Computed values

[r²SCAN on HSE06 geometries] 4H-silicon carbide, substitutional oxygen on the carbon site next to substitutional scandium on the silicon site, 4H polytype, charge 0, spin 1/2, on the hexagonal site of C and the quasi-cubic site of Si, about C1 symmetry, nucleus: Si with 4 C at 1.87 to 1.89 Å, 2.92 Å from the atom with the most spin (remark: the isotropic part lacks core polarization): isotropic ²⁹Si hyperfine coupling a = -51.0 MHz, axial ²⁹Si hyperfine coupling b (A∥ = a + 2b) = -3.46 MHz